Simulation summary

Formula	System	Functional	Remark	Result
InGaZnO4 in the amorphous phase	Zn atom (bonded to 4 O; 3.97 Å from the defect) at an O vacancy holding one H (charge +1; as H on metal; the missing O was bonded to 2 In, 1 Ga and 1 Zn; nearest metals In at 2.0 Å, Zn at 2.1 Å, Ga at 2.2 Å, In at 2.8 Å and Zn at 3.2 Å)	r2SCAN meta-GGA	such values missed their lab check; a learned potential made the glass; the sign means little, as η is near 1	⁶⁷Zn quadrupole coupling C_Q (eQV_zz/h) -18.1 MHz; ηQ 0.90
non-crystalline In-Zn oxide of metal composition In:Zn = 1:5	Zn atom (bonded to 4 O; 3.55 Å from the defect) at interstitial H (charge -1; as H on metal; nearest metals Zn at 1.7 Å, Zn at 1.7 Å, In at 2.7 Å, In at 3.0 Å and Zn at 3.0 Å)	LAK on r2SCAN geometries	such values missed their lab check; a learned potential made the glass; usually not the lowest form at this charge; the sign means little, as η is near 1	⁶⁷Zn quadrupole coupling C_Q (eQV_zz/h) -18.8 MHz
non-crystalline In-Zn oxide of metal composition In:Zn = 2:1	Zn atom (neighbours O at 1.91, 1.96, 2.04 and 2.06 Å; nearest metal In at 3.02 Å; 2.45 Å from the defect) at interstitial H (charge +1; as a hydroxyl; nearest metals Zn at 2.4 Å, Zn at 2.5 Å, In at 2.6 Å, In at 2.7 Å and In at 2.9 Å)	LAK on r2SCAN geometries	such values missed their lab check; a learned potential made the glass; the sign means little, as η is near 1	⁶⁷Zn quadrupole coupling C_Q (eQV_zz/h) -16.5 MHz; ηQ 0.97
non-crystalline In–Ga–Zn oxide with [In]:[Ga]:[Zn] = 1:3:2	Zn atom (bonded to 5 O; 3.18 Å from the defect) at interstitial H (charge -1; as H on metal; nearest metals In at 1.8 Å, Zn at 2.0 Å, In at 2.8 Å, Ga at 2.9 Å and Zn at 3.2 Å)	r2SCAN meta-GGA	such values missed their lab check; a learned potential made the glass; usually not the lowest form at this charge	⁶⁷Zn quadrupole coupling C_Q (eQV_zz/h) -22.2 MHz; ηQ 0.89
non-crystalline Ga-Zn oxide of metal composition Ga:Zn = 1:2	Zn atom (bonded to 4 O; 3.71 Å from the defect) at interstitial H (charge -1; as a hydroxyl; nearest metals Zn at 2.3 Å, Zn at 2.4 Å, Ga at 2.6 Å, Ga at 2.6 Å and Ga at 2.9 Å)	HSE06 on r2SCAN geometries	such values missed their lab check; a learned potential made the glass; metals trap two of the electrons, and in HSE06 such forms are almost never as stable as charge +1	⁶⁷Zn quadrupole coupling C_Q (eQV_zz/h) -18.7 MHz
non-crystalline In–Ga–Zn oxide with [In]:[Ga]:[Zn] = 1:1:2	Zn atom (bonded to 4 O; 3.29 Å from the defect) at an O vacancy (charge 0; the missing O was bonded to 2 In and 2 Zn; nearest metals Zn at 1.7 Å, In at 2.2 Å, In at 2.6 Å, Zn at 3.0 Å and Ga at 3.1 Å)	HSE06 on r2SCAN geometries	such values missed their lab check; a learned potential made the glass	⁶⁷Zn quadrupole coupling C_Q (eQV_zz/h) -25.0 MHz
non-crystalline Ga-Zn oxide of metal composition Ga:Zn = 1:5	Zn atom (bonded to 3 O at 1.84 to 1.91 Å), pristine, quenched model 2	HSE06 on r2SCAN geometries	such values missed their lab check; a learned potential made the glass	⁶⁷Zn quadrupole coupling C_Q (eQV_zz/h) 59.5 MHz
non-crystalline In–Ga–Zn oxide with [In]:[Ga]:[Zn] = 3:1:2	Zn atom (bonded to 4 O; 3.82 Å from the defect) at an O vacancy (charge +2; the missing O was bonded to 3 In and 1 Zn; nearest metals Zn at 1.9 Å, In at 2.3 Å, In at 2.4 Å, In at 2.6 Å and In at 3.4 Å)	r2SCAN meta-GGA	such values missed their lab check; a learned potential made the glass; includes a lasting rearrangement of the glass	⁶⁷Zn quadrupole coupling C_Q (eQV_zz/h) 34.8 MHz; ηQ 0.24